Computed values

According to a mean-field microkinetic model on RPBE//rev-vdW-DF2 (worse than guessing on published processes), Ir deposition on Ir(111) by thermal ALD with sequential exposures to the amidinate Ir(Me-amd)(CO)2 and to (CH3)2NNH2 (doses: 10 Pa for 2 s then 100 Pa for 10 s, with 5 s purges, Me-amd: N,N'-dimethylacetamidinate) (remark: this model missed its lab check; the model has no sink for the precursor's carbon, so any that stays limits growth) has a lowest temperature of the ALD window (scanned from 50 to 400 °C) of 375 °C.
According to a mean-field microkinetic model on r²SCAN+rVV10//rev-vdW-DF2 (worse than guessing on published processes), Rh growth on the Rh(111) surface by thermal ALD with Rh(acac)3/O$_{2}$/H$_{2}$ cycles (doses: 10 Pa for 2 s then 100 Pa for 10 s then 100 Pa for 10 s, with 5 s purges, acac: acetylacetonate) (remark: this model missed its lab check; the model has no sink for the precursor's carbon, so any that stays limits growth; the slab's lower magnetic state isn't used) has a lowest temperature of the ALD window (scanned from 50 to 400 °C) of 150 °C.
According to a mean-field microkinetic model on optB88-vdW//rev-vdW-DF2 (worse than guessing on published processes), thermal-mode ALD Ru on Ru(10$\bar{1}$5) (precursor: Ru(tmm)(CO)$_{3}$, tmm = trimethylenemethane, co-reactant: HCOOH) (doses: 10 Pa for 2 s then 100 Pa for 10 s, with 5 s purges, tmm: trimethylenemethane) (remark: this model missed its lab check; every site acts as a step edge in the model; the precursor already loosens a ligand as it lands; the model has no sink for the precursor's carbon, so any that stays limits growth) has a lowest temperature of the ALD window (scanned from 50 to 400 °C) of 200 °C.
At the a mean-field microkinetic model on optB88-vdW//rev-vdW-DF2 (worse than guessing on published processes) level, thermal ALD of Mo on Mo(110) from Mo(PhMe)2, then H2O2 (doses: 10 Pa for 2 s then 100 Pa for 10 s, with 5 s purges) (remark: this model missed its lab check; depends on steps whose barriers are unknown; the model has no sink for the precursor's carbon, so any that stays limits growth; saturation is unsure, as dense layers rebuild the surface) shows a lowest temperature of the ALD window (scanned from 50 to 400 °C) of 375 °C.
At the a mean-field microkinetic model on rev-vdW-DF2 (worse than guessing on published processes) level, thermal ALD of MoSi$_{2}$ on Si-terminated tetragonal MoSi$_{2}$(112) using MoCl$_{4}$ and then Si$_{3}$H$_{8}$ (doses: 10 Pa for 2 s then 100 Pa for 10 s, with 5 s purges) (remark: this model missed its lab check; some by-products' volatility is assumed; saturation is unsure, as dense layers rebuild the surface; rests on which adsorbates are assumed to crowd each other; the precursor may go on decomposing, so the real window may end far lower; the film may be impure; a dose's limit may be the assumed depth at some temperatures) shows a lowest temperature of the ALD window (scanned from 50 to 400 °C) of 300 °C and a highest temperature of the ALD window (scanned from 50 to 400 °C) of 400 °C.